Calculated properties

SrRuNiSi2 [I-4m2] by AM05 => average DOS within approximately ±0.4 eV of the Fermi level 0.458 states/eV per atom
Ni3Cu7 [C2/m], (110) face, 10.2 Å thick by DFT (r2SCAN) => average nearest-neighbour interatomic distance 2.449 Å, vertical distance between the film's topmost and bottommost nuclei 9.338 Å, smallest interatomic separation 2.415 Å
Mg2TeCl2 [R-3m] by DFT (LDA) => heat of formation -1.44 eV/atom
Ag2GaBO4 [I-4] by MACE-MPA-0 (machine-learned potential) => softest optical mode frequency at q = 0 (negative if unstable) 62.00 cm^-1